- NbCo2Cu [Fm-3m], Ni substituting for Cu, 1 in 8: HLE17 density of states within about 0.4 eV of the Fermi level 0.619 states/eV per atom